Pt/Pd(111) at −2% strain | VASP (RPBE) | lowest exchange energy Eex with the second layer: 0.05 eV | deviation of OH above the scaling line: 0.30 eV | oxygen reduction overvoltage: 0.501 V | η_HER: 0.18 V